First-principles data

- BaScCuSe3 in P21/m: HSE06 hybrid DFT formation energy -1.72 eV per atom
- L12 YbIn3(1 1 1), 7.9-Å-thick slab: r2SCAN meta-GGA work function 3.73 eV
- NaGeBiTe3 in P3m1, (11-20) surface, 8.6 Å film: HSE06 hybrid DFT surface energy 0.22 J/m²
- monoclinic Pb2Ti4O9F2 in No. 12: r2SCAN meta-GGA formation energy -3.01 eV per atom